Computed values

VS2, sheet; MACE-MPA-0 (machine-learned potential); softest optical mode frequency at q = 0 (negative if unstable): 193.6 cm-1